First-principles data

| crystal | system | theory | remark | ⁶⁷Zn NQCC (C_Q) [MHz] | electric field gradient asymmetry parameter |
|---|---|---|---|---|---|
| reduced-density amorphous InGaZnO₄ (ρ = 4.75 g cm⁻³) | Zn atom (neighbours O at 1.89, 1.91 and 1.93 Å; nearest metal In at 3.22 Å; 3.29 Å from the defect) at interstitial H (charge +1; as a hydroxyl; nearest metals Zn at 2.4 Å, Ga at 2.5 Å, Zn at 2.7 Å, Zn at 3.3 Å and Zn at 3.3 Å) | DFT-r2SCAN | such values missed their lab check; a learned potential made the glass; includes a lasting rearrangement of the glass | 49.8 | 0.18 |